DFT results

CdGa4Sb4S (space group R3m, #160), interstitial aluminum atom by the study of a defect in HSE06 (with r²SCAN+rVV10's lattice and size correction) -> defect's deepest level by HSE06, from the nearer band edge 0.04 eV
HfVSi (space group P4/nmm) by DFT-r2SCAN -> bulk modulus 171 GPa
ZrGe2O6 (space group P-31m), (10-12) surface by DFT-r2SCAN -> surface energy 1.38 J/m2
Rb2Cd2O3 (space group P21/c), (10-2) surface by DFT-r2SCAN -> surface energy 0.48 J/m2
CuMg3O4 (space group I4/mmm, #139) by DFT-r2SCAN (remark: the magnetic order is undecided) -> largest atomic moment 0.65 μB, magnetisation 0.16 T, lead of parallel spins over the best other order 1 meV per magnetic atom
Li3Ba2MgSb4(112) surface (space group P-4m2, #115) by DFT-r2SCAN -> surface energy 0.57 J/m2
ScInS3 (space group Cmc21, #36) by optB86b-vdW -> volume 23.2 Å³/atom
YNi4Si (space group Cmmm, #65) by DFT-r2SCAN -> volume 13.3 Å³/atom
Ti2WO6 (space group P-31m, #162) by r²SCAN+U+rVV10 -> energy of formation -2.83 eV/atom
LiNbO3-type MgSnO3 by DFT-r2SCAN -> hole self-trapping energy 0.67 eV, depth of the self-trapped hole's level 1.87 eV, depth of the level of a hole self-trapped on O 1.87 eV
TiNbSbO6 (space group P-1, #2) by DFT-HSE06 -> theoretical band gap 3.46 eV
CdZnO2 (space group R-3m, #166) by DFT-r2SCAN -> energy of formation -1.18 eV/atom
chalcopyrite BeSnAs2(110) surface by r²SCAN+rVV10 -> semilocal electron affinity 4.18 eV, semilocal ionisation energy 5.07 eV
Al2S3 (space group Cc, #9) by DD-r²SCANH -> theoretical band gap 4.40 eV; vs experiment: Al2S3 (α, P61): band gap 4.1 eV (300 K)
Ta2CAs (space group P63/mmc) by DFT-r2SCAN -> density 13.12 g/cm³, energy above competing phases -1 meV/atom, cohesive energy 7.27 eV/atom, states at Fermi level 0.28 per eV per atom
CaLaMgTaO6 (space group Pc, #7) by r²SCAN+rVV10 -> shear modulus 86 GPa, Young's modulus 218 GPa
Ba3Mo2O9 (space group R-3c, #167), zirconium substitutional on molybdenum by r²SCAN, against HSE06's band edges -> defect's acceptor level, above the valence-band top 1.55 eV, defect's deepest level, from the nearer band edge 1.55 eV
Tl2Cu2GeTe4 (space group Ibam) by DFT-r2SCAN -> net moment 0.00 μB/atom
Y2CuSi (space group Amm2) by DFT (LDA) -> bulk modulus 84 GPa
Cu8Zn15BeAl8S32 (space group I-4, #82) by B3LYP -> theoretical band gap 3.20 eV
Zr6Ru7Ga16 (space group Fm-3m, #225) by DFT-r2SCAN -> bulk modulus 150 GPa
VS2 (space group P63/mmc, #194) by r²SCAN+rVV10 -> volume 17.5 Å³/atom
CaAs2P (space group C2/m, #12) by r²SCAN+rVV10 -> density 4.17 g/cm³, energy above competing phases 7 meV/atom, cohesive energy 3.68 eV/atom, states at Fermi level 0.03 per eV per atom
Hf2Zr2Co2In5 (space group P2/m, #10) by DFT-r2SCAN -> theoretical band gap 0.00 eV
Nb3Si2 (space group P4/mbm) by DFT-r2SCAN -> elongation of the equilibrium shape 1, flatness of the equilibrium shape 1.01, share of the equilibrium shape on its main form of face 48 %, mean surface energy of the equilibrium shape 2.212 J/m², formation energy of a 5 nm particle -0.429 eV per atom, sphericity of the equilibrium shape 0.96
ZrTa3C4 (space group I4/mmm, #139), boron dissolved at low concentration by DFT-r2SCAN -> heat of solution of B on C's site -0.29 eV, heat of solution of B on C's site at saturation 0.46 eV, change of volume by one atom of B on C's site 2.0 Å³
Ti2InN (space group P63/mmc) by DFT-PBEsol -> shear modulus 92 GPa, Young's modulus 228 GPa
Bi3InO6(21-34) surface (space group R-3, #148) by band alignment in G0W0 (on r²SCAN's bands) -> ionisation energy by G0W0 at the most stable face 5.94 eV, electron affinity by G0W0 2.36 eV
GdTl2 (space group Cmmm, #65), face: (1 3 1) by DFT-r2SCAN -> surface energy of the lowest termination of (131) 0.66 J/m², work function of the lowest termination of (131) 3.83 eV
TaAu(001) surface (space group P4/mmm, #123) by DFT-r2SCAN -> surface energy 2.22 J/m2
Ta5Nb5W2 (space group C2/m) by DFT-r2SCAN -> density 13.65 g/cm³, energy above competing phases 8 meV/atom, cohesive energy 7.36 eV/atom, states at Fermi level 1.07 per eV per atom
Ca3MgTe4 (space group Cmmm, #65) by DFT-HSE06 -> theoretical band gap 2.22 eV